With r2SCAN, we obtain for TiAl2FeN4 [P3m1] a mean atomic volume of 10 Å^3/atom.

With r2SCAN, we obtain for Zn13Sb10 [C2] a bulk modulus B0 of 54 GPa.

With r2SCAN, we obtain for Zn4PtNi3 [I4/mmm] a density ρ of 10.64 g/cm3, a formation energy ΔEcp relative to the most competing phases of 25 meV per atom, a cohesive energy of 3.52 eV per atom and a density of states at the Fermi level of 0.26 per eV per atom.

With r2SCAN, we obtain for WCrO4 [P-42_1m] (remark: without scattering by spins) a lattice thermal conductivity along the a axis at 300 K from the Boltzmann transport equation with r2SCAN of 18.80 W/m-K, a component of the lattice thermal conductivity tensor along b at 300 K (DFT-r2SCAN, BTE) of 18.80 W/m-K, a lattice thermal conductivity along the c axis at 300 K (BTE, r2SCAN) of 13.61 W/m-K, a Tr(κL)/3 of the isotopically pure material at 300 K (BTE, r2SCAN functional) of 17.24 W/m-K and a maximum directional lattice thermal conductivity at 300 K from the Boltzmann transport equation with r2SCAN of 18.80 W/m-K.

Calculations on vacancy-ordered double perovskite Cs2TeI6 with HSE06 with spin-orbit coupling where it matters, averaged at 300 K, over all directions yield a HSE06 mean hole effective mass mh* of 1.55 m_e.

With r2SCAN, we obtain for Zn4HgSr [P-6m2] a net spin moment of 0.0 Bohr magnetons per atom.

Calculations on VCrMnO6 [P-1] with r²SCAN+U yield a site magnetic moment (max.) of 2.71 μ_B, a volume magnetization μ0M of 0.00 T and an E(lowest non-FM order) − E(FM) of -1 meV per magnetic atom.

Calculations on GaSrO3 [Pm-3m] with G₀W₀@r²SCAN yield a quasiparticle band narrowing at the Fermi energy (G₀W₀ on top of r²SCAN) of 11 %, a r2SCAN+G0W0 occupied QP bandwidth of 8.85 eV and a Fermi-level renormalisation factor Z from single-shot GW on r²SCAN of 0.49.

With r2SCAN, we obtain for Re2TlKO8 [P1] a net spin moment of 0.0 Bohr magnetons per atom.

With r2SCAN, we obtain for Li2CdAl [F-43m] a net spin moment of 0.0 Bohr magnetons per atom.

With r2SCAN, we obtain for Au4Ga3RhO8 [P63/mmc] a ΔHf of -1.2 eV per atom.

Calculations on Al2PdCuO4 [R-3m] with r2SCAN yield a net spin moment of 0.0 Bohr magnetons per atom.

With HSE06, we obtain for OsFePb2O6 [R3] (remark: the magnetic order is undecided) a site magnetic moment (max.) of 3.96 μ_B, a volume magnetization μ0M of 0.19 T and an E(lowest non-FM order) − E(FM) of -93 meV per magnetic atom.

With HSE06, we obtain for AlZn2NaTe4 [I-42m] a calculated smallest valence-to-conduction band separation at the same k-point of 2.17 eV.

Calculations on RhLi4N2 [P6_3/mmc] with r2SCAN yield a ΔHf of -0.3 eV per atom.

With r²SCAN+rVV10, we obtain for Al2InSb3 [Cc] a mean atomic volume of 31 Å^3/atom.

Calculations on rock-salt BiSc [Fm-3m] with phonons alone in PBEsol, at 300 K yield an electron λ_mfp(300 K) of 23.7 nm.

Calculations on ScZr2B6 [P6/mmm] (spin-orbit: if heavy) with r2SCAN yield a ρ(300 K) for 8 nm × 8 nm wire (r2SCAN, SOC-corrected where applicable) of 20.4 μΩ cm.

Calculations on GeSbTe [P-3m1] with r²SCAN+rVV10 yield a bulk modulus B0 of 31 GPa.

Calculations on TeSe2 [P-3m1] with vdW-DF-cx yield a ΔHf of 0.0 eV per atom.

With r2SCAN, we obtain for MgGe [Pnma] a calculated band gap of 0.0 eV.

With PBEsol, with HSE06's band energies, we obtain for TlTmTe2 [R-3m] (carriers: electrons) a DOS effective mass m*d of electrons with HSE06 band energies of 2.57 m_e.

Calculations on RhPTe [P2_13] with r2SCAN yield a G of 94 GPa and a Young modulus of 231 GPa.

Calculations on TlPO3 [P-42_1c] with r2SCAN yield a ΔHf of -2.0 eV per atom.